First-principles data

Task: estimate the DFT-r2SCAN result for the (010) surface of RhPt2Ge4 (space group C2/m) (6.7 Å film).
Answer: surface energy γ 1.27 J/m2

Q: What does WC give for PdRh2Mg6(10-10) surface (space group P-3m1, trigonal) (film thickness 7.8 Å) (remark: doubtful: it includes the strain energy of another functional's geometry)?
A: The surface energy γ is 1.39 J/m2.

Q: What does PET-OMAD-S (machine-learned potential) give for the (100) surface of NbZnGa (space group P4/nmm) (3.7 Å film)?
A: The surface energy γ is 1.84 J/m2.

Task: estimate the PET-MAD-S 1.6 (machine-learned potential) result for Pt2Ta(010) surface (space group Immm, orthorhombic) (film thickness 9.8 Å).
Answer: surface energy γ 2.91 J/m2

Q: What does PET-OMat-S (machine-learned potential) give for AuNi2Zr2(100) surface (space group P4/mbm, tetragonal) (film thickness 10.4 Å)?
A: The surface energy γ is 1.76 J/m2.

Q: What does MACE-MPA-0 (machine-learned potential) give for YNaSSe(11-20) surface (space group R3m, rhombohedral) (film thickness 4.0 Å)?
A: The surface energy γ is 0.58 J/m2.

Q: What does r²SCAN+D3(BJ) give for the (010) surface of Cu2GeS2Se (space group Imm2) (16.8 Å film) (remark: doubtful: it includes the strain energy of another functional's geometry)?
A: The surface energy γ is 0.59 J/m2.

Task: estimate the optB88-vdW result for RuHf2Si2(010) surface (space group C2/m, monoclinic) (film thickness 4.0 Å) (remark: doubtful: it includes the strain energy of another functional's geometry).
Answer: surface energy γ 2.37 J/m2

Q: What does DFT-PBEsol give for copper indium sulfide(010) surface (space group Pna2_1, orthorhombic) (film thickness 3.9 Å)?
A: The surface energy γ is 0.46 J/m2.

Q: What does DFT-r2SCAN give for CsC2N5(001) surface (space group C2/c, monoclinic) (film thickness 9.0 Å)?
A: The surface energy γ is 0.08 J/m2.

Task: estimate the DFT-r2SCAN result for Pt2ScLaGe2(10-10) surface (space group P-3m1, trigonal) (film thickness 3.8 Å) (remark: doubtful: it includes the strain energy of another functional's geometry).
Answer: surface energy γ 1.68 J/m2

Task: estimate the DFT-r2SCAN result for Zn3ScMg(001) surface (space group Cmcm, orthorhombic) (film thickness 6.5 Å).
Answer: surface energy γ 1.37 J/m2

Q: What does PET-OMat-S (machine-learned potential) give for Zn6HfSc5(010) surface (space group Cmmm, orthorhombic) (film thickness 14.0 Å)?
A: The surface energy γ is 1.20 J/m2.

Q: What does HISS give for RhGe4(10-10) surface (space group P3_121, trigonal) (film thickness 3.6 Å) (remark: doubtful: it includes the strain energy of another functional's geometry)?
A: The surface energy γ is 1.06 J/m2.

Q: What does DFT-PBEsol give for RhEuSi3(100) surface (space group I4mm, tetragonal) (film thickness 6.2 Å)?
A: The surface energy γ is 1.34 J/m2.

Task: estimate the rMS-RPBEl result for Al2PtBa(11-20) surface (space group R3m, rhombohedral) (film thickness 6.5 Å) (remark: doubtful: it includes the strain energy of another functional's geometry).
Answer: surface energy γ 0.81 J/m2